{"formula": "Si dangling bond (backed by three Si) with added Cl near the interface of nitrided SiO2 on Si(001)", "case": "1.4 Å from interface 1 on the Si side", "xc": "HISS", "remark": "one site in one model; shallow levels aren't counted; a lower structure may be missing", "thermodynamically stable charge state across the entire band gap of Si [e]": 0.00}
{"formula": "Si4O5N2 on Si(001)", "case": "Si dangling bond (backed by three Si, a model of the Pb1 centre) with added O near the interface, 1.1 Å from interface 2 on the Si side", "xc": "TASK", "remark": "one site in one model; shallow levels aren't counted; a lower structure may be missing; the passivant also bonds to other atoms", "thermodynamically stable charge state across the entire band gap of Si [e]": -1}